Calculated properties

An In atom (neighbours O at 1.99, 2.05, 2.09 and 2.11 Å; nearest metal In at 3.21 Å; 3.85 Å from the defect) at interstitial H (charge +1; as a hydroxyl; nearest metals Ga at 2.4 Å, In at 2.7 Å, Ga at 3.3 Å, Zn at 3.5 Å and Ga at 3.7 Å) in reduced-density amorphous InGaZnO₄ (ρ = 4.75 g cm⁻³) was studied in HSE06 on r²SCAN geometries (remark: such values missed their lab check, which had only other elements; a learned potential made the glass), where its nuclear quadrupole interaction constant C_Q(¹¹⁵In) equals -339 MHz and its EFG asymmetry parameter η equals 0.70.